transition-state theory on HSE06-D3(BJ)//r²SCAN+rVV10 predicts that the reaction O-H* + GaMe3 → O-GaMe2* + CH4 (GaMe3 = trimethylgallium) at a full inhibitor layer of (dimethylamino)trimethylsilane (bound by SiMe3(NMe2) + H* → SiC3H9* + C2H7N; 2.5 per nm²) on amorphous HfO2 with 6.7 OH/nm² (1.19 nm² slab cell, gas phase at 10 Pa) (remark: not checked against measurements; one patch of a glass that a learned potential made; with estimated vibrations) has a Arrhenius activation energy of the reaction from the adsorbed state (250 °C) of 0.66 eV, a log10 of the rate constant of the reaction from the adsorbed state in s⁻¹ (250 °C) of 6.8, a log10 of the reverse rate constant in s⁻¹ (250 °C) of -4.0 and a log10 of the reaction probability per collision (250 °C) of -5.8.
transition-state theory on r²SCAN+rVV10 gives the reaction Hf(MeCp)2Me2 → C14H19Hf* + H* (by C-H scission; Hf(MeCp)2Me2 = dimethylbis(methylcyclopentadienyl)hafnium) at a full inhibitor layer of butanethiol (bound by BuSH → C4H9S* + ½ H2; 6.1 per nm²) on Cu (111), bare (1.48 nm² slab cell, gas phase at 10 Pa) (remark: not checked against measurements; a surface atom is drawn up, over an unknown barrier; from a constrained structure, not a true saddle; with estimated vibrations) a Arrhenius activation energy of the reaction from the adsorbed state (250 °C) of 3.99 eV, a log10 of the prefactor of the reaction from the adsorbed state in s⁻¹ (250 °C) of 14.1, a log10 of the rate constant of the reaction from the adsorbed state in s⁻¹ (250 °C) of -24.4 and a log10 of the reaction probability per collision (250 °C) of -39.4.
transition-state theory on rev-vdW-DF2//r²SCAN+rVV10 predicts that the reaction CCTBA → Co2(CO)5(C6H10)* + CO* (CCTBA = dicobalt hexacarbonyl tert-butylacetylene) at a full inhibitor layer of aniline (bound by aniline → C6H6N* + ½ H2; 4.5 per nm²) on bare TiN(100) (1.78 nm² cell, gas at 10 Pa) (remark: not checked against measurements; from a constrained structure, not a true saddle; with estimated vibrations) has a Arrhenius activation energy of the reaction from the adsorbed state (250 °C) of 5.43 eV, a log10 of the rate constant of the reaction from the adsorbed state in s⁻¹ (250 °C) of -39.4 and a log10 of the reaction probability per collision (250 °C) of -54.2.
transition-state theory on optB88-vdW//r²SCAN+rVV10 predicts that the reaction O-H* + Ta(NtBu)(NMe2)3 → O-Ta(NtBu)(NMe2)2* + HNMe2 (Ta(NtBu)(NMe2)3 = (tert-butylimido)tris(dimethylamido)tantalum) at a full inhibitor layer of (dimethylamino)trimethylsilane (bound by SiMe3(NMe2) + H* → SiC3H9* + C2H7N; 2.8 per nm²) on amorphous SiO2 with 4.1 OH/nm² (1.45 nm² slab cell, gas phase at 10 Pa) (remark: not checked against measurements; from a constrained structure, not a true saddle; one patch of a glass that a learned potential made; the slab has a lower form; with estimated vibrations) has a Arrhenius activation energy of the reaction from the adsorbed state (250 °C) of 2.03 eV, a log10 of the rate constant of the reaction from the adsorbed state in s⁻¹ (250 °C) of -7.9, a log10 of the reverse rate constant in s⁻¹ (250 °C) of 6.1 and a log10 of the reaction probability per collision (250 °C) of -19.7.
transition-state theory on r²SCAN+rVV10 predicts that the reaction [C4H9S]* + WF6 → F* + [C4H9S]WF5* at a full inhibitor layer of butanethiol (bound by BuSH → C4H9S* + ½ H2; 6.1 per nm²) on W (110), bare (1.48 nm² slab cell, gas phase at 10 Pa) (remark: not checked against measurements; a higher saddle may lie on the way; an inhibitor lifts off the surface, over an unknown barrier; from a constrained structure, not a true saddle; includes a rearrangement of the surface; the adsorbed precursor is ionized, so this holds only at about one per cell; the top may be a constrained point on the way into the layer; with estimated vibrations) has a Arrhenius activation energy of the reaction from the adsorbed state (400 °C) of 1.61 eV, a log10 of the prefactor of the reaction from the adsorbed state in s⁻¹ (400 °C) of 11.0, a log10 of the rate constant of the reaction from the adsorbed state in s⁻¹ (400 °C) of -1.0 and a log10 of the forward rate per site in s⁻¹, ignoring the reverse reaction (400 °C) of -6.7.
transition-state theory on optB88-vdW//r²SCAN+rVV10 gives the reaction Ru(EtCp)2 → C14H17Ru* + H* (by C-H scission; Ru(EtCp)2 = bis(ethylcyclopentadienyl)ruthenium) at a full inhibitor layer of CF3C2H4SH (bound by CF3C2H4SH → C3H4SF3* + ½ H2; 5.7 per nm²), less one molecule per cell, on bare Ru(0001) (1.57 nm² cell, gas at 10 Pa) (remark: not checked against measurements; the reference layer relaxed to a lower form; with estimated vibrations) a Arrhenius activation energy of the reaction from the adsorbed state (250 °C) of 1.56 eV, a log10 of the rate constant of the reaction from the adsorbed state in s⁻¹ (250 °C) of -2.2, a log10 of the reverse rate constant in s⁻¹ (250 °C) of 9.5 and a log10 of the reaction probability per collision (250 °C) of -12.4.